Simulation summary

| compound | symmetry | case | functional | result |
|---|---|---|---|---|
| orthorhombic lanthanum borate | No. 62 | pressurized to 1.5 GPa | hybrid DFT (HSE06) | theoretical band gap 6.8 eV |
| rhombohedral InAlO<sub>3</sub> | No. 161 | - | SevenNet-0 (machine-learned potential) | cell volume per atom 11 Å3/atom |